DFT results

| Crystal | Space group | System | Method | Remark | Result |
|---|---|---|---|---|---|
| TaN (tantalum(III) nitride) | P-62m | Na diffusing by the vacancy mechanism, Ta-site substitutional–vacancy pair, vacancy also on the Ta site | DFT (r2SCAN) | - | sodium Bader net charge in the minimum-energy state 0.82 e; magnetic moment of the sodium atom in the minimum-energy configuration 0 Bohr magnetons; defect relaxation volume in the ground state -2.2 Å³; d_min(Na-N) in the lowest-energy configuration 2.24 Å; d_min(Na-Ta) in the lowest-energy configuration 2.87 Å |
| Re | P63/mmc | Na migration by the vacancy mechanism, on Re's site, paired with a vacancy of Re | DFT (r2SCAN) | - | q_Bader(Na) at the transition state 0.73 e; magnetic moment of Na at the transition state 0 Bohr magnetons; saddle-point relaxation volume -0.2 Å³; minimum Na-Re distance at the transition state 2.73 Å |
| Na_i in amorphous HfO2 | - | q = +1, average of the lowest-energy sites of the cells | DFT (r2SCAN) | a learned potential made the glass | QTAIM charge of Na 0.87 e; total magnetic moment 0.0 Bohr magnetons |
| Ti2CN | I41/amd | Na diffusing by the vacancy mechanism, alloy with ordered site occupancy, diffusing atom at a Ti lattice site, forming a pair with a missing Ti atom | DFT (r2SCAN) | - | sodium Bader net charge in the minimum-energy state 0.80 e; magnetic moment of the sodium atom in the minimum-energy configuration 0 Bohr magnetons; defect relaxation volume in the ground state 1.6 Å³; d_min(Na-N) in the lowest-energy configuration 2.21 Å; d_min(Na-C) in the lowest-energy configuration 2.24 Å |